silver tantalum chloride (AgTaCl<sub>6</sub>) (R-3), at p = 1 GPa | r2SCAN (remark: without LO-TO splitting) | ω<sub>max</sub>(Γ) 382 cm-1
manganese aluminum fluoride (MnAlF<sub>5</sub>) (Immm), +2.4% isotropic strain within the (100) plane | r2SCAN (remark: without LO-TO splitting) | ω<sub>max</sub>(Γ) 724 cm-1
In3GaN4 (P-43m) | GFN1-xTB (tight binding) (remark: without LO-TO splitting) | ω<sub>max</sub>(Γ) 443 cm-1
Sc<sub>4</sub>AsSe<sub>3</sub> (Cmmm), +1% isotropic strain within the (001) plane | HSE06 (remark: without LO-TO splitting) | ω<sub>max</sub>(Γ) 269 cm-1
strontium iridium germanide (SrIrGe<sub>2</sub>) (R-3m), +1.5% isotropic strain within the (0001) plane | PBEsol (remark: without LO-TO splitting) | ω<sub>max</sub>(Γ) 190 cm-1
CrRu2Ga (Fm-3m) | LDA (remark: without LO-TO splitting) | ω<sub>max</sub>(Γ) 247 cm-1
HfRuIrAl (F-43m), on the lattice of TiRuIrAl | PBEsol (remark: without LO-TO splitting) | ω<sub>max</sub>(Γ) 340 cm-1
ordered In<sub>0.4</sub>Sc<sub>0.6</sub>N (C2/m) | LC-ωPBE (remark: without LO-TO splitting) | ω<sub>max</sub>(Γ) 646 cm-1